First-principles data

Q: What does DFT-r2SCAN give for cubic Rb$_{6}$AuO$_{2}$I (Fm$\bar{3}$m)?
A: The magnetic moment per atom is 0.00 Bohr magnetons per atom.